{"compound": "Ca2AuBi", "space_group": "P21/m, no. 11", "method": "DFT-r2SCAN", "formation energy [eV/atom]": -1.0}
{"compound": "Hf3Ni3Sb4", "space_group": "I-43d, no. 220", "method": "r2SCAN+rVV10", "formation energy [eV/atom]": -0.6}
{"compound": "NiTi8O18", "space_group": "C2/m, no. 12", "method": "DFT-r2SCAN", "formation energy [eV/atom]": -3.0}
{"compound": "CuScHf2N4", "space_group": "Cmmm, no. 65", "method": "DFT-r2SCAN", "formation energy [eV/atom]": -1.4}
{"compound": "Al2Ge3O9", "space_group": "P-1, no. 2", "method": "DFT-r2SCAN", "formation energy [eV/atom]": -2.3}
{"compound": "Rb2Co3Ni6In6Sn5", "space_group": "R-3m, no. 166", "method": "r2SCAN+rVV10", "formation energy [eV/atom]": -0.2}
{"compound": "Y4Sb3O", "space_group": "P4/nmm, no. 129", "method": "DFT-r2SCAN", "formation energy [eV/atom]": -1.8}
{"compound": "LiMgVO4", "space_group": "I-4, no. 82", "method": "PBE0", "formation energy [eV/atom]": -2.5}
{"compound": "copper aluminum telluride (CuAlTe2)", "space_group": "Pmc21, no. 26", "method": "r2SCAN+rVV10", "formation energy [eV/atom]": -0.4}
{"compound": "Ti3Ga2N2", "space_group": "P-3m1, no. 164", "method": "DFT-r2SCAN", "formation energy [eV/atom]": -1.3}
{"compound": "Zr3Ni5Pd4", "space_group": "P-3m1, no. 164", "method": "DFT-r2SCAN", "formation energy [eV/atom]": -0.6}
{"compound": "YAg5Te4", "space_group": "P-1", "method": "r2SCAN+rVV10", "formation energy [eV/atom]": -0.5}